Calculated properties

According to HSE06, PbSc2SnO6 in R3, No. 146 has a theoretical bandgap energy of 3.55 eV.

At the HISS level, FrRbAg2Se2 in C2/m, No. 12 shows a theoretical bandgap energy of 1.36 eV.

According to DD-PBE0, ordered Ba0.25Sr0.75O in Pm-3m, No. 221 has a theoretical bandgap energy of 4.89 eV.

At the HSE06 level, Hf3ZnCd2Ga6 in C2/m shows a theoretical bandgap energy of 0.00 eV.